Calculated properties

- wurtzite Ga0.75Sc0.25N doped with 12.5% Y on the cation sites, σ = 0, Ga30Sc12Y6N48 SQS (one configuration), homogeneous P reversal, wurtzite → h-BN-like → inverted wurtzite: GGA-PBEsol spontaneous polarization (half the charge switched along c) 106.9 μC/cm²
- wurtzite GaN with Y on 33.3% of the cation sites, (0001) film at 0% biaxial strain, one quasi-random Ga32Y16N48 cell, uniform polarization reversal through the layered hexagonal structure: r²SCAN+rVV10 spontaneous polarization (half the charge switched along c) 106.1 μC/cm², mean travel of the anions relative to the cations 1.164 Å, effective charge of an anion over its travel -3.01 e